Simulation summary

When the aqueous equilibrium [TaO(OH)3(H2O)2] + H2O2 ⇌ [Ta(O2)(OH)3(H2O)2] + H2O (ligand, in any protonation state: peroxide) is calculated with ωB97M-V/SMD//B3LYP-D4 with no outer waters (remark: not checked against measurements, and ωB97M-V/SMD's mean absolute error on binding constants is 8.1 log units), the common logarithm of the reaction equilibrium constant at 25 °C is 6.3 and the Δ_rG° at 25 °C is -35.8 kJ/mol. We ran ωB97M-V/SMD//B3LYP-D4 with 12 explicit outer waters on the aqueous-phase conversion of [VO2(OH)2]⁻ to [VO2(C3H2O4)(H2O)]⁻ by C3H4O4 with release of H2O (ligand, in any protonation state: malonate) (remark: not checked against measurements, and ωB97M-V/SMD's mean absolute error on binding constants is 1.8 log units) and found that its common logarithm of the reaction equilibrium constant at 25 °C is 2.7 and its Δ_rG° at 25 °C is -15.2 kJ/mol. We ran PBE0-D3(BJ)/SMD//B3LYP-D4 with no outer waters on the aqueous-phase conversion of [TaF2(OH)4]⁻ to [TaOF3(OH)(H2O)]⁻ by HF with release of H2O (remark: not checked against measurements, and ωB97M-V/SMD's mean absolute error on binding constants is 8.1 log units) and found that its common logarithm of the reaction equilibrium constant at 25 °C is 10.0. When the aqueous equilibrium [ReO2(O2)(OH)(H2O)] + H2O2 ⇌ [ReO3(HO2)(H2O2)(H2O)] (ligand, in any protonation state: peroxide) is calculated with DLPNO-CCSD(T)/CBS//B3LYP-D4 plus ωB97M-V/SMD solvation with no outer waters (remark: not checked against measurements, and ωB97M-V/SMD's mean absolute error on binding constants is 8.1 log units), the common logarithm of the reaction equilibrium constant at 25 °C is -3.3. When the aqueous equilibrium [Ge(OH)5]⁻ + H3PO4 ⇌ [Ge(HPO4)(OH)3]⁻ + 2 H2O (ligand, in any protonation state: phosphate) is calculated with r2SCAN-D4/SMD//B3LYP-D4 with no outer waters (remark: not checked against measurements, and ωB97M-V/SMD's mean absolute error on binding constants is 8.1 log units), the common logarithm of the reaction equilibrium constant at 25 °C is 9.9. When the aqueous equilibrium [WO3(OH)]⁻ + C6H6O2 ⇌ [WO2(C6H4O2)(OH)(H2O)]⁻ (ligand, in any protonation state: catecholate) is calculated with ωB97M-V/SMD//B3LYP-D4 with 12 explicit outer waters (remark: not checked against measurements, and ωB97M-V/SMD's mean absolute error on binding constants is 1.8 log units), the common logarithm of the reaction equilibrium constant at 25 °C is 7.3 and the Δ_rG° at 25 °C is -41.5 kJ/mol. We ran LC-ωPBE-D3(BJ)/SMD//B3LYP-D4 with no outer waters and a literature proton hydration energy on the aqueous equilibrium [TeCl3(OH)(H2O)] + Cl⁻ + H⁺ ⇌ [TeCl4(H2O)2] (remark: not checked against measurements, and ωB97M-V/SMD's mean absolute error on binding constants is 8.1 log units) and found that its common logarithm of the reaction equilibrium constant at 25 °C is -1.3. We ran PBE0-D3(BJ)/SMD//B3LYP-D4 with no outer waters on [Ti(OH)4(H2O)2](aq) + C4H6O6 ⇌ [Ti(C4H4O6)(OH)2(H2O)2](aq) + 2 H2O (ligand, in any protonation state: L-tartrate) (remark: not checked against measurements, and ωB97M-V/SMD's mean absolute error on binding constants is 8.1 log units) and found that its common logarithm of the reaction equilibrium constant at 25 °C is 11.3. When the aqueous-phase conversion of [Si(C2H3O2)(OH)4]⁻ to [Si(C2H3O2)2(OH)3]⁻ by C2H4O2 with release of H2O (ligand, in any protonation state: acetate) is calculated with ωB97M-V/C-PCM//B3LYP-D4 with no outer waters (remark: not checked against measurements, and ωB97M-V/SMD's mean absolute error on binding constants is 8.1 log units), the common logarithm of the reaction equilibrium constant at 25 °C is 1.6. We ran PBE0-D3(BJ)/SMD//B3LYP-D4 with 12 explicit outer waters on the exchange equilibrium [HfF3(OH)3]^2- + HF <=> [HfF4(OH)2]^2- + H2O in aqueous medium (remark: not checked against measurements, and ωB97M-V/SMD's mean absolute error on binding constants is 1.8 log units) and found that its common logarithm of the reaction equilibrium constant at 25 °C is 9.0. We ran r2SCAN-D4/SMD//B3LYP-D4 with 12 explicit outer waters on the aqueous equilibrium [Zr(OH)4(H2O)2] + NO3⁻ + H⁺ ⇌ [Zr(NO3)(OH)3(H2O)2] + H2O (ligand, in any protonation state: nitrate) (remark: not checked against measurements, and ωB97M-V/SMD's mean absolute error on binding constants is 1.8 log units) and found that its common logarithm of the reaction equilibrium constant at 25 °C is -0.6. We ran PBE0-D3(BJ)/SMD//B3LYP-D4 with 12 explicit outer waters on the aqueous equilibrium [Si(C2H4NO2)(OH)3] + C2H5NO2 ⇌ [Si(C2H4NO2)2(OH)2] + H2O (ligand, in any protonation state: glycinate) (remark: not checked against measurements, and ωB97M-V/SMD's mean absolute error on binding constants is 1.8 log units) and found that its common logarithm of the reaction equilibrium constant at 25 °C is 1.0.